- RuCrO₄ (Cmmm, #65): PBEsol density of states N(E) averaged over approximately EF ± 0.2 eV 0.586 states/eV per atom, spin polarization near EF 2.14 %, maximum local spin moment 1.596 μ_B
- Ca₈PtIn₂ (001) (C2/m, #12), slab thickness = 13.5 Å: r2SCAN+SOC density of states N(E) averaged over approximately EF ± 0.2 eV 0.926 states/eV per atom
- NbNi₃ (0001) (R-3m, #166), slab thickness = 12.8 Å: r2SCAN density of states N(E) averaged over approximately EF ± 0.2 eV 0.460 states/eV per atom
- Sr₂Cu (I4/mcm, #140): PBEsol density of states N(E) averaged over approximately EF ± 0.2 eV 0.840 states/eV per atom, Hill shear modulus 11.01 GPa, polycrystalline Young's modulus (Hill) 28.44 GPa, stiffness matrix element C11 43.62 GPa, stiffness matrix element C12 12.25 GPa, stiffness matrix element C13 13.77 GPa
- La₂PtSi₂ (010) (C2/m, #12), slab thickness = 8.6 Å: TM density of states N(E) averaged over approximately EF ± 0.2 eV 0.732 states/eV per atom
- half-Heusler MgPdSb (110), slab thickness = 11.1 Å: PBEsol density of states N(E) averaged over approximately EF ± 0.2 eV 0.385 states/eV per atom
- Sr₄Ca₃Au₂ (010) (C2/m, #12), slab thickness = 8.3 Å: r2SCAN density of states N(E) averaged over approximately EF ± 0.2 eV 0.884 states/eV per atom
- V₄AgS₈ (001) (I-4m2, #119), slab thickness = 9.6 Å: r2SCAN+D3(BJ) density of states N(E) averaged over approximately EF ± 0.2 eV 0.449 states/eV per atom, spin polarization near EF 73.34 %, maximum local spin moment 1.516 μ_B
- Rh₂Ga₂Ge (10-10) (P-3m1, #164), slab thickness = 14.3 Å: HSE06 density of states N(E) averaged over approximately EF ± 0.2 eV 0.377 states/eV per atom
- Pt₃Te₈ (0001) (R-3, #148), slab thickness = 10.8 Å: rVV10 density of states N(E) averaged over approximately EF ± 0.2 eV 0.439 states/eV per atom
- Mg2Eu, (10-10) film, about 11 Å thick: r2SCAN density of states N(E) averaged over approximately EF ± 0.2 eV 0.879 states/eV per atom, spin polarization near EF 28.33 %, maximum local spin moment 7.216 μ_B
- RhGe₄ (10-10) (P3₁21, #152), slab thickness = 14.3 Å: HSE06 density of states N(E) averaged over approximately EF ± 0.2 eV 0.239 states/eV per atom
- TaNbCo (Fmmm), (110) surface, 6.4 Å film: HSE12 density of states N(E) averaged over approximately EF ± 0.2 eV 0.565 states/eV per atom
- NbAu₄ (101) (I4/mmm, #139), slab thickness = 11.4 Å: HSE06 density of states N(E) averaged over approximately EF ± 0.2 eV 0.423 states/eV per atom
- ScZr₃In₃, slab model of the (0001) surface, ~12 Å thick, indexed on the ordered crystal's axes, outermost In replaced by Al: r2SCAN density of states N(E) averaged over approximately EF ± 0.2 eV 0.802 states/eV per atom
- Hf3Si (Pm-3m), (111) surface, 4.9 Å film: r2SCAN+SOC density of states N(E) averaged over approximately EF ± 0.2 eV 1.395 states/eV per atom